Calculated properties

We ran rev-vdW-DF2 on ordered Cs0.5K0.5NaSe0.5Te0.5 [P4mm] (remark: doubtful: it includes the strain energy of another functional's geometry) and found that its K2Na2SeTe–Cs2Na2SeTe mixing energy (P4mm endmembers as reference) is 8.322 meV/atom.
When ordered Cs0.75K0.25NaSe0.5Te0.5 [I4mm] is calculated with rev-vdW-DF2 (remark: doubtful: it includes the strain energy of another functional's geometry), the K2Na2SeTe–Cs2Na2SeTe mixing energy (P4mm endmembers as reference) is 5.422 meV/atom.